First-principles data

Calculations on the reaction Ta(NH3)Br* → Ta(NH2)Br* + H* on N-terminated ε-TaN(10-11) with harmonic transition-state theory on rev-vdW-DF2 (remark: this method missed its lab check on barriers) yield a log10 of the rate constant of the forward reaction in s⁻¹ at 200 °C of 7.7, a log10 of the rate constant of the forward reaction in s⁻¹ at 300 °C of 8.5, a log10 of the rate constant of the forward reaction in s⁻¹ at 400 °C of 9.0 and a log10 of the reverse reaction rate per site in s⁻¹ at unit coverages and 300 °C of -5.1.

With r2SCAN, we obtain for cubic Al (Fm$\bar{3}$m) (compressive loading in the [110] direction, uniaxial stress state) (remark: past the first instability in r2SCAN) a d$_{min}$(Al–Al) at peak stress (neighbor pairs of the unstrained lattice) of 2.12 Å and a longest Al–Al bond length at peak stress (bonds as defined in the unstrained crystal) of 3.16 Å.

With ωB97M-V/SMD//B3LYP-D4 with 12 explicit outer waters plus a DLPNO-CCSD(T) correction found without them, we obtain for the reaction [Pd(OH)$_{2}$(H$_{2}$O)$_{4}$]²⁺ ⇌ [Pd(OH)$_{3}$(H$_{2}$O)$_{3}$]⁺ + H⁺ in aqueous solution (remark: the same calculation in ωB97M-V/SMD missed its lab check; the method's mean absolute error on like measurements is 1.9 log units; a structure keeps a stray imaginary mode) an acidity constant pK_a at 25 °C of -0.8.

Calculations on vanadium on the Ti site in anatase TiO$_{2}$ (I4$_{1}$/amd) with DD-RSH-CAM yield a nearest-neighbour distance d$_{NN}$ of V (neighbour: O), charge +1 of 1.84 Å, a displacement of V from the lattice site in charge state +1 of 0.01 Å, a nearest-neighbour distance d$_{NN}$ of V (neighbour: O), charge 0 of 1.88 Å, a displacement of V from the lattice site in charge state 0 of 0.02 Å, a nearest-neighbour distance d$_{NN}$ of V (neighbour: O), charge -1 of 1.96 Å and a displacement of V from the lattice site in charge state -1 of 0.03 Å.